1. HfSi2 (Cmcm), slip by [100] on (001), between atomic planes 1.82 Å apart, axes c < a < b: PBEsol on r2SCAN geometries (remark: not checked against measurements) unstable SFE with out-of-plane relaxation only 1946 mJ/m²